[DD-PBE0 on HSE06 geometries] hexagonal GaN, iron-beryllium pair (Fe_Ga–Be_Ga), charge -1, spin 5/2, about C1 symmetry, nucleus: Fe with 4 N at 1.95 to 1.99 Å, part of the defect and with the most spin (remark: transition-metal guests' couplings missed their lab check; the orbital term is left out, and may be large): isotropic hyperfine constant a of iron-57 = -14.2 MHz, ⁵⁷Fe dipolar hyperfine parameter A_dip (A∥ = A_iso + 2A_dip) = 0.07 MHz